Computed values

| Crystal | System | Theory | Remark | d_avg of the bonds involved in the stretching mode [Å] | Axial component of the bond's Cartesian interatomic force constant [eV/Å²] |
|---|---|---|---|---|---|
| α-cristobalite SiO2(101) with a single-silanol density of 4.9 nm⁻² | band of the Si-O stretch of OH bonded to Hf and Si (one mode per cell) at the reacting site after the step O-Hf(C5H5)(OH)2* + H2O → O-Hf(OH)3* + CpH (earlier: HfCp(NMe2)3 binds at O-H and loses NMe2 as HNMe2, then H2O replaces the grafted group's NMe2 with OH, releasing HNMe2 (twice)), cell area 1.6 nm² | r²SCAN+rVV10 | the product may have lower forms | 1.650 | 22.1 |